DFT results

We ran r²SCAN on HSE06 geometries on Y incorporated on the Zr sublattice adjacent to N incorporated on the O sublattice (YZr–NO) in hafnium zirconium oxide (HfZrO$_{4}$) (Pc) (polar orthorhombic phase, Hf and Zr in alternate (001) planes, charge +3, spin 1/2, on the O site with 1 Hf and 2 Zr at a mean 2.11 Å, about C1 symmetry, nucleus: O with 2 Hf at 2.06 to 2.36 Å and 2 Zr at 2.16 to 2.22 Å, 3.5 Å from the atom with the most spin) and found that its Voronoi spin population of the atom is 0.009 electrons.
We ran r2SCAN on Li incorporated on the Zr sublattice (LiZr) in monoclinic ZrO$_{2}$ (defect charge of -1) and found that its Q_Zr (Bader, single atom at r = 3.7 Å from the defect centre) is 2.62 e.